PBE+D3 gives rhombohedral cadmium dichloride [R-3m] (+2% (0001) biaxial strain) (remark: doubtful) a hole mass (harmonic mean over directions) of 1.429 m_e.
MACE-MPA-0 (machine-learned potential) predicts that CdZnTe2 [P-4m2] (-1.5% uniaxial strain along [100]) has a lowest optical phonon at the zone centre (negative if imaginary) of 39.08 cm⁻¹.
AM05 predicts that Co3InN [Pm-3m] has a density of states at the Fermi level of 0.668 states/eV per atom, a spin polarisation near the Fermi level of -26.12 % and a largest spin moment on one atom of 0.842 μB.
PBEsol0 gives orthorhombic B4P2AsSb [Pmm2] (-1% strain applied along the [001] axis) a computed band gap of 2.00 eV.
When unstrained Ga2O3 (corundum, R-3c) is measured, a = 4.982, c = 13.439 Å. When unstrained Ga2O3 (α, R-3c) is measured, the density is 6480 kg/m³. r2SCAN predicts that alpha-Ga2O3 [R-3c] (-1% uniaxial strain along [0001]) has a lattice constant a of 5.010 Å, a lattice constant c of 13.34 Å, a density of 6.442 g/cm³, a mean distance to the nearest neighbour of 1.930 Å, a shortest distance from O to its first shell of neighbours of 1.930 Å and a longest distance from O to its first shell of neighbours of 2.072 Å.
LDA gives ScBN2 [Cmm2] a density of states within about 0.2 eV of the Fermi level of 0.237 states/eV per atom and a mean Fermi velocity of 3.251 10⁵ m/s.
SevenNet-0+D3(BJ) (machine-learned potential) predicts that orthorhombic zinc indium selenide [Aem2] has a formation energy of -0.58 eV/atom.
LDA predicts that orthorhombic copper iron tin sulphide [Fmm2] (+4.5% equibiaxial strain in (100), other strain components zero) has a largest spin moment on one atom of 2.902 μB, an energy relative to the unstrained cell of 39.20 meV/atom and a mean in-plane stress, positive in tension of 7.070 GPa.